Calculated properties

r²SCAN gives MgZnHg2S4 (I-42m) (on the lattice of MgCdHg2S4) (remark: without LO-TO splitting) a maximum zone-center phonon frequency (no LO-TO splitting) of 293 cm^-1.
r²SCAN gives Cd5ZnSeS3Te2 (Cm) (-3% biaxial strain in the (010) plane) (remark: without LO-TO splitting) a maximum zone-center phonon frequency (no LO-TO splitting) of 303 cm^-1.